First-principles data

| Compound | Space group | System | Method | Remark | Result |
|---|---|---|---|---|---|
| ordered LaCu2Zn0.5Hg1.5 | C222 | - | DFT-r2SCAN | - | atomic volume 20 A^3/atom |
| Hg4CdS5 | R3m | - | PET-MAD-S 1.6 (machine-learned potential) | - | bulk modulus 55 GPa |
| Li2NbAsO6 | R-3 | - | PBEsol+DMFT | - | largest long-lived d-shell local moment in the paramagnetic state 0.036 μ_B; largest instantaneous d-electron local moment 1.390 μ_B |
| Pb3ZnS4 | Amm2 | - | DFT-r2SCAN | - | formation energy from the elements -0.6 eV atom⁻¹ |
| ordered Hg0.5Zn0.5Se0.5Te0.5 | P3m1 | - | DFT-PBEsol | - | formation energy from the elements -0.3 eV atom⁻¹ |
| Ca2PF | Pmmn | +1% biaxial strain in the (001) plane | MS1 | - | E_strained − E_unstrained 1.387 meV per atom; direction-averaged in-plane stress σ_ip (positive for tension) 1.106 GPa |
| Hg2Mn2S3Te | Pm | - | PBEsol+DMFT | - | largest long-lived d-shell local moment in the paramagnetic state 4.734 μ_B; largest instantaneous d-electron local moment 4.763 μ_B |
| IrGe2 | Pnnm | - | DFT-PBEsol | - | formation energy from the elements -0.3 eV atom⁻¹ |
| HfNiCuIn | F-43m | -2% biaxial strain in the (001) plane | DFT-r2SCAN | - | density of states within about 0.2 eV of the Fermi energy 0.397 states/eV per atom; average v_F 4.426 10⁵ m/s; E_strained − E_unstrained 5.520 meV per atom; direction-averaged in-plane stress σ_ip (positive for tension) -3.095 GPa |
| Ni2PdIn | P4/mmm | on the lattice of Ni2AuIn | SevenNet-l3i5 (machine-learned potential) | without LO-TO splitting | top zone-centre optical mode 220 cm-1 |
| Ag2Al2SeS3 | C2 | - | DFT-PBEsol | - | atomic volume 21 A^3/atom |
| TiAlC2 | P4/mmm | - | DFT-HSE06 | - | formation energy from the elements -0.1 eV atom⁻¹ |